Computed values

Within DFT (r2SCAN), a neutral Sn-on-In antisite defect (SnIn) (site 2 of 7) in Ag3In7Sn2 (P3m1) (36-atom cell, from the pure elements) (remark: doubtful: it includes the strain energy of another functional's geometry) is found to have a formation enthalpy of 0.3 eV.
The neutral P vacancy (VP) (site 6 of 7) in ordered In0.875Al0.125P0.875As0.125 (Pm) (32-atom cell, from the pure elements) was studied in MACE-MPA-0 (machine-learned potential), where its formation enthalpy equals 2.0 eV.
Within DFT (PBEsol), a neutral Cu vacancy (site 1 of 2) in Cu2HgBr3I (P1) (35-atom cell, from the pure elements) is found to have a formation enthalpy of 0.0 eV.
A neutral In-on-Cu antisite defect (InCu) in copper indium ditelluride (R3m) (28-atom cell, from the pure elements) was studied in rev-vdW-DF2 (remark: doubtful: it includes the strain energy of another functional's geometry), where its formation enthalpy equals 0.9 eV.
The neutral Te vacancy (VTe) (site 1 of 2) in Sb4Te2Se (C2/m) (42-atom cell, from the pure elements) was studied in r2SCAN+D4 (remark: doubtful: it includes the strain energy of another functional's geometry), where its formation enthalpy equals 1.7 eV.
The neutral F vacancy (VF) (site 2 of 3) in PdGaF6 (P-1) (32-atom cell, from the pure elements) was studied in AM05 (remark: doubtful: it includes the strain energy of another functional's geometry), where its formation enthalpy equals 2.3 eV.
The neutral N vacancy (VN) in Ba2La4As3N2 (I4/mmm) (33-atom cell, from the pure elements) was studied in DFT (r2SCAN), where its formation enthalpy equals 3.2 eV.
Within DFT (PBEsol), the neutral F vacancy (VF) (next to 1 Ag) in SrAg2BiF8 (P-1) (36-atom cell, from the pure elements) is found to have a formation enthalpy of 1.8 eV.
Within MS-PBEl, a neutral Y interstitial in Y2LuScO6 (P-6m2) (30-atom cell, from the pure elements) (remark: doubtful: it includes the strain energy of another functional's geometry) is found to have a formation enthalpy of 4.1 eV.
Within DFT (r2SCAN), a neutral Zr-on-Y antisite defect (ZrY) in Y4ZrN5 (I4/m) (30-atom cell, from the pure elements) is found to have a formation enthalpy of 0.2 eV.
Within r2SCAN+D3(BJ), the neutral Zn vacancy (VZn) in CaZnSi (P63/mmc) (54-atom cell, from the pure elements) is found to have a formation enthalpy of 1.6 eV.
Within DFT (PBEsol), the neutral La vacancy (VLa) in La2Ru3RhGe4 (P-4m2) (30-atom cell, from the pure elements) is found to have a formation enthalpy of 4.8 eV.